First-principles data

Formula & Space group & System & Theory & Remark & Result \\
\hline
In$_3$Ni$_2$ & P$\bar{3}$m1 & Li replacing Ni (LiNi), 1 out of 12 & DFT (r2SCAN) & - & lattice parameter a 4.386 angstrom; c-axis length 5.330 angstrom; average nearest-neighbor distance at the 11-coordinate dopant site 2.783 angstrom; change in cell volume per atom 0.938 % \\
SrV$_2$O$_6$ (strontium metavanadate) & C2/c & (001) slab, 5.6-Å-thick slab & DFT (PBEsol) & - & CBM depth below vacuum 5.33 eV \\
NiPdCo$_2$ & I$\bar{4}$m2 & (100) slab, 3.6-Å-thick slab & hybrid DFT (HSE06) & doubtful: the cells may be in different spin or electronic states, so their differences needn't come from the stated change & average DOS within approximately ±0.2 eV of the Fermi level 0.229 states/eV per atom; DOS spin polarization near E$_F$ -10.88 %; largest local magnetic moment (spin contribution) 2.324 μ_B \\
RuNbGe & P$\bar{6}$m2 & neutral Ru vacancy (VRu), 36-atom supercell, referenced to the pure elements & optB88-vdW & doubtful: it includes the strain energy of another functional's geometry & ΔE$_f$ 1.83 eV \\
Al$_6$PtSr & P4/mmm & neutral Sr self-interstitial (Sr$_{\mathrm{i}}$), 32-atom supercell, referenced to the pure elements & DFT (PBEsol) & - & ΔE$_f$ 2.43 eV \\
NaP (sodium monophosphide) & P2$_1$2$_1$2$_1$ & (001) slab, 10.0-Å-thick slab & DFT (LDA) & doubtful: it includes the strain energy of another functional's geometry & surface energy γ 0.38 J/m² \\
GaAgScLa & F$\bar{4}$3m & neutral Ag vacancy (VAg), 32-atom host supercell & DFT (r2SCAN) & - & average DOS within approximately ±0.4 eV of the Fermi level 0.803 states/eV per atom \\
Ga$_3$Co$_4$Fe & R$\bar{3}$m & Ir replacing Co (IrCo) (8-fold site), 1 out of 16 & DFT (r2SCAN) & - & lattice parameter a 4.040 angstrom; c-axis length 19.93 angstrom; average nearest-neighbor distance at the 8-coordinate dopant site 2.534 angstrom; change in cell volume per atom 1.514 % \\
Al$_6$P$_5$As & C2 & - & PET-OMAD-S (machine-learned potential) & - & formation enthalpy -0.54 eV atom⁻¹ \\
Al$_3$Rh$_2$Nb & P4/mmm & - & hybrid DFT (HSE06) & - & computed band gap E$_g$ 0.00 eV \\
Bi$_3$Sb$_3$Se$_2$Te$_7$ & P1 & neutral Bi vacancy (VBi) (next to 1 Se and 5 Te), 30-atom host supercell & HSE06+D3(BJ) & - & computed largest eigenvalue gap in the neighborhood of the Fermi level 0.563 eV; computed HOMO-LUMO energy gap ΔE$_{HL}$ 0.000 eV \\
TlBaSb & P6$_3$mc & (10$\bar{1}$0) slab, 12.6-Å-thick slab & DFT (r2SCAN) & - & valence band maximum below the vacuum level 3.28 eV \\